DFT results

Formula & Symmetry & System & Method & Remark & Result \\
\hline
Al₂SbAs & No. 115 & Pdᵢ defect, chemically ordered alloy & r2SCAN+rVV10 with HSE06 band edges & a lower state may be missing; a further charge may be stable & highest stable charge state 1 e; minimum stable charge q_min 0.00 e \\
Mg₃CdTe₄ & No. 215 & W_{Mg} defect, chemically ordered alloy & hybrid DFT (HSE06) & - & highest stable charge state 2 e; minimum stable charge q_min -1 e \\
rhombohedral barium titanate & No. 160 & Ag_{Ba} defect & DD-RSH-CAM & a further charge may be stable; this method missed its lab check & highest stable charge state 1 e; minimum stable charge q_min -1 e \\
InAlP₂ & No. 115 & Sn_{Al} defect & hybrid DFT (HSE06) & a lower state may be missing; a further charge may be stable; this method missed its lab check & highest stable charge state 1 e \\
HZO (HfZrO₄) & No. 4 & Pt_{Zr} defect, chemically ordered alloy & r2SCAN with HSE06 band edges & the carriers may be the host's own; a charge may not be stable; a further charge may be stable & highest stable charge state 3 e \\
zinc-blende ZnS & - & Cr_{Zn} defect & r2SCAN with HSE06 band edges & a charge may not be stable; this method missed its lab check & highest stable charge state 2 e \\
α-Ga2O3 & R-3c & interstitial Pt & DD-RSH-CAM & a lower state may be missing; a charge may not be stable; the carriers may be the host's own; the guest may have taken a host atom's site; this method missed its lab check & highest stable charge state 5 e \\
luzonite Ga3AlAs4 & P-43m & Pd on Al's site, an ordered alloy & r2SCAN with HSE06 band edges & a charge may not be stable & highest stable charge state 2 e \\
Al₇BN₈ & No. 8 & Mn_{Al} defect, chemically ordered alloy, 4b site, 4 N neighbors, mean bond length 1.90 Å & DD-RSH-CAM & a charge may not be stable; this method missed its lab check & highest stable charge state 3 e \\
HfSiO4 & I41/amd & Cd on Si's site & hybrid DFT (HSE06) & a further charge may be stable & highest stable charge state 2 e; minimum stable charge q_min -4 e \\
MgZnSe₂ & No. 115 & Mn_{Mg} defect, chemically ordered alloy & hybrid DFT (HSE06) & a charge may not be stable; this method missed its lab check & highest stable charge state 1 e; minimum stable charge q_min 0.00 e \\
3R-molybdenum disulfide & No. 160 & Pd_{Mo} defect & r2SCAN+rVV10 with HSE06 band edges & - & highest stable charge state 1 e \\